DFT results

compound  symmetry  system  method  remark  result
monoclinic TiNb7  P2/m  -  LAK  -  density of states within about 0.2 eV of the Fermi energy 1.355 states/eV per atom
NbMoS4  P-6m2  +1% uniaxial strain along [11-20]  PBE+D3(BJ)  -  density of states within about 0.2 eV of the Fermi energy 0.432 states/eV per atom; E_strain 0.901 meV atom⁻¹; stress along the uniaxial loading direction (positive for tension) 1.775 GPa
rock-salt TiN  -  uniaxial strain ∥ [111]: +1%  optB88-vdW  -  density of states within about 0.2 eV of the Fermi energy 0.435 states/eV per atom; Fermi-surface average of vF 6.825 10⁵ m/s
tetragonal SrBeTiPb2  P4/nmm  (001) in-plane biaxial strain of -0.75%  MS2  doubtful  density of states within about 0.2 eV of the Fermi energy 0.435 states/eV per atom; maximum atom-resolved spin moment 1.285 μB
AgBiSe2  P4/mmm  -  GGA-PBEsol  -  density of states within about 0.2 eV of the Fermi energy 0.261 states/eV per atom
VW2CN2  Cm  +3% biaxial strain in the (010) plane  GGA-PBEsol  -  density of states within about 0.2 eV of the Fermi energy 0.372 states/eV per atom; E_strain 45.24 meV atom⁻¹; mean in-plane stress σ∥ (positive = tensile) 24.59 GPa
T′-La2CuO4  I4/mmm  -  PW91  doubtful  density of states within about 0.2 eV of the Fermi energy 0.118 states/eV per atom
trigonal Ta2TiC3  P-3m1  -  r²SCAN  -  density of states within about 0.2 eV of the Fermi energy 0.309 states/eV per atom
HfNb3N4  Pmm2  +0.75% biaxial strain in the (010) plane  LDA  -  density of states within about 0.2 eV of the Fermi energy 0.350 states/eV per atom
hexagonal In2SbCl  P-6m2  -  rev-vdW-DF2  -  density of states within about 0.2 eV of the Fermi energy 0.317 states/eV per atom
hexagonal SnZnO2  P-6m2  -  GGA-PBEsol  -  density of states within about 0.2 eV of the Fermi energy 0.194 states/eV per atom; Fermi-surface average of vF 5.163 10⁵ m/s
rhombohedral Ti4VC2N3  R3m  -  TPSS  -  density of states within about 0.2 eV of the Fermi energy 0.406 states/eV per atom
WNbTe4  -  ultrathin sheet, strained -1% along both in-plane axes  LDA  -  density of states within about 0.2 eV of the Fermi energy 0.338 states/eV per atom
Si5C4Ge  Imm2  -2% uniaxial strain along [010]  rev-vdW-DF2  -  density of states within about 0.2 eV of the Fermi energy 0.072 states/eV per atom
monoclinic ZrWGa6  C2/m  -  vdW-DF-cx  -  density of states within about 0.2 eV of the Fermi energy 0.353 states/eV per atom
rhombohedral Al2NP  R-3m  uniaxial strain ∥ [1-100]: -0.75%  GGA-PBEsol  -  density of states within about 0.2 eV of the Fermi energy 0.208 states/eV per atom; Fermi-surface average of vF 8.242 10⁵ m/s; E_strain 0.089 meV atom⁻¹; stress along the uniaxial loading direction (positive for tension) -0.517 GPa
rhombohedral Co3In2Te2  R-3m  -  GGA-PBEsol  -  density of states within about 0.2 eV of the Fermi energy 0.947 states/eV per atom; spin polarisation near the Fermi level -45.02 %; maximum atom-resolved spin moment 0.713 μB
YNi2Si2  I4/mmm  at 8 GPa  r²SCAN  -  density of states within about 0.2 eV of the Fermi energy 0.561 states/eV per atom
cubic BaSnN3  Pm-3m  under 1.5 GPa pressure  LDA  -  density of states within about 0.2 eV of the Fermi energy 1.038 states/eV per atom
CaCdPb  P-62m  -  LDA  -  density of states within about 0.2 eV of the Fermi energy 0.190 states/eV per atom
TaSiC2  P-4m2  -  r²SCAN  -  density of states within about 0.2 eV of the Fermi energy 0.505 states/eV per atom; Fermi-surface average of vF 4.195 10⁵ m/s
Sn2VSe6  -  ultrathin sheet, strained +3% along both in-plane axes  GGA-PBE  -  density of states within about 0.2 eV of the Fermi energy 0.515 states/eV per atom; spin polarisation near the Fermi level 52.66 %; maximum atom-resolved spin moment 0.984 μB; E_strain 13.85 meV atom⁻¹; mean normal membrane stress (tension positive) 1.801 N/m
orthorhombic Mn3AgZn4  Cmmm  in the Mn3CuZn4 lattice  WC  -  density of states within about 0.2 eV of the Fermi energy 0.637 states/eV per atom; spin polarisation near the Fermi level -41.56 %; maximum atom-resolved spin moment 2.927 μB
Hf3TiB4  Cmmm  on the lattice of Hf3TiC4  GGA-PBEsol  -  density of states within about 0.2 eV of the Fermi energy 0.468 states/eV per atom